{"compound": "hexagonal La3Ba2Si7", "space_group": "No. 189", "method": "r²SCAN", "states at the Fermi level per eV per atom of its element (Ba 5d)": 0.60, "states at the Fermi level per eV per atom of its element (La 5d)": 0.77, "states at the Fermi level per eV per atom of its element (La 4f)": 0.093, "states at the Fermi level per eV per atom of its element (Si 3p)": 0.21}
{"compound": "Rb3LaSb2Te6", "space_group": "C2/m", "method": "r2SCAN+rVV10", "electrons per atom (filled shells, Rb 4p)": 6.0, "band centre from the valence band top (filled shells, Rb 4p) [eV]": -11.14, "electrons per atom (filled shells, La 5d)": 1.8, "electrons per atom (filled shells, La 4f)": 0.2, "band centre from the valence band top (filled shells, La 4f) [eV]": -0.79, "electrons per atom (filled shells, Sb 5s)": 2.0}
{"compound": "tetragonal PtRu2Y5", "space_group": "No. 140", "method": "r²SCAN", "electrons per atom (filled shells, Y 4d)": 2.0, "band centre from the Fermi level (filled shells, Y 4d) [eV]": -1.94, "electrons per atom (filled shells, Ru 4d)": 7.6, "band centre from the Fermi level (filled shells, Ru 4d) [eV]": -1.99, "electrons per atom (filled shells, Pt 5d)": 9.0, "band centre from the Fermi level (filled shells, Pt 5d) [eV]": -3.33}
{"compound": "tetragonal InIr5Ti4", "space_group": "No. 123", "method": "r²SCAN", "electrons per atom (filled shells, In 5p)": 2.3, "band centre from the Fermi level (filled shells, In 5p) [eV]": -4.89}
{"compound": "cubic Ga4Co", "space_group": "No. 229", "method": "r²SCAN", "remark": "metallic, and in good metals electrons carry most of the heat", "bulk over shear modulus": 1.84, "longitudinal sound speed [km/s]": 4.88, "transverse sound speed [km/s]": 2.74, "mean sound speed [km/s]": 3.05, "Debye temperature [K]": 355, "minimum lattice thermal conductivity [W/(m K)]": 0.88}
{"compound": "orthorhombic IrCoMnW", "space_group": "No. 47", "method": "r²SCAN", "formation energy [eV/atom]": -0.10}
{"compound": "FeNb4C2S4", "space_group": "P2/m", "method": "r²SCAN", "mean Bader charge (Fe) [e]": 1.08, "mean Bader charge (Nb) [e]": 1.72, "mean Bader charge (C) [e]": -1.90, "mean Bader charge (S) [e]": -1.03}
{"compound": "monoclinic GaBa5Br5", "space_group": "No. 12", "method": "r2SCAN+rVV10", "states at the Fermi level [per eV per atom]": 0.22}